First-principles data

HSE06 hybrid DFT predicts that F occupying the oxygen site in a-InGaZnO₄ (O site with Zn–O = 1.96 Å and In–O = 2.03, 2.08 Å before defect formation) (remark: a learned potential made the glass; not checked against measurements; one site in one model) has a Fermi level, counted upwards from the conduction band minimum, at which the ion takes two electrons and parts into a neutral O vacancy and a distant ion (charge +1) of 0.24 eV.